According to PBE, CdP2O6 (C2/c) has a Cd-site bond length averaged over the 4 nearest neighbours of 2.252 Å.